DFT results

r2SCAN+U gives MgMo2O4 (Fd-3m) a calculated minimum vertical gap between the valence and conduction bands of 3.36 eV.
HSE06 predicts that BaTi5O11 (P21/c) has a calculated minimum vertical gap between the valence and conduction bands of 4.38 eV, a calculated electronic band gap Eg with SOC included of 4.38 eV, a D_calc of 4.58 g/cc and an E_compound − E_competing phases of 5 meV atom⁻¹. Measurements on it find a density of 4.58 g/cm³ (monoclinic, X-ray density, X-ray diffraction).